| Compound | Case | Functional | Result |
|---|---|---|---|
| Ru on the Ni sublattice at the Σ9 (221)[1-10] symmetric tilt GB of CsCl-ordered NiAl | preferred segregation site, areal solute density 1/0.74 nm⁻² | r2SCAN | shortest Ru-Al distance from the solute 2.47 Å; shortest Ru-Ni distance from the solute 2.70 Å; Bader charge of the Ru solute -3.22 e; Voronoi volume of the Ru solute 12.5 Å³ |
| Al3Sc (L12, Cu3Au structure type), Σ5 (210)[001] symmetric tilt GB, Ru on Sc site | preferred segregation site, areal solute density 1/1.12 nm⁻² | r2SCAN | shortest Ru-Al distance from the solute 2.46 Å; Voronoi volume of the Ru solute 15.3 Å³ |